Simulation summary

Calculations on a free-standing (-111) film of 5 cation layers cut from monoclinic (P21/c) HfO2 (with 5 H2O taken up on each face per 44 Å² cell) with LDA on r2SCAN+rVV10 geometries (remark: not checked against measurements) yield an energy above the monoclinic bulk (space group P21/c), with H2O referenced to the free molecule at 0 K of -353.1 meV per cation. With r2SCAN on r2SCAN+rVV10 geometries, we obtain for an m-ZrO2 (001) slab in vacuum (P21/c, 4 cation layers) (each surface carrying 2 added H2O per 27 Å²) (remark: not checked against measurements) an energy above the monoclinic bulk (space group P21/c), with H2O referenced to the free molecule at 0 K of -39.6 meV per cation. With r2SCAN+rVV10, we obtain for an unsupported (010) nanosheet comprising 8 cationic layers of orthorhombic Pca21-Hf0.5Zr0.5O2 (c as the polar axis, Hf layers alternating with Zr layers, each surface carrying 2 adsorbed H2O per 27 Å²) (remark: not checked against measurements) an energy above the monoclinic bulk (space group P21/c), with H2O referenced to the free molecule at 0 K of 18.9 meV per cation and an energy of the uncleaved crystal above the bulk monoclinic phase (space group P21/c) of 38.7 meV per cation.